Computed values

At the r2SCAN level, monoclinic Ag2CrZr2S6 (P2/c) shows an Ag 4d projected DOS at the Fermi level (states/eV per Ag atom) of 0.037, a Cr 3d projected DOS at the Fermi level (states/eV per Cr atom) of 0.73, a Zr 4d projected DOS at the Fermi level (states/eV per Zr atom) of 1.05 and a S 3p projected DOS at the Fermi level (states/eV per S atom) of 0.11.

At the r2SCAN level, orthorhombic Ba2Pd3Sn5 (Ibam) shows a Ba 5d projected DOS at the Fermi level (states/eV per Ba atom) of 0.40, a Pd 4d projected DOS at the Fermi level (states/eV per Pd atom) of 0.20, a Sn 5s projected DOS at the Fermi level (states/eV per Sn atom) of 0.051 and a Sn 5p projected DOS at the Fermi level (states/eV per Sn atom) of 0.37.